First-principles data

TlCu3O6 [Cmmm]
functional: r2SCAN+U
bulk modulus B: 172 GPa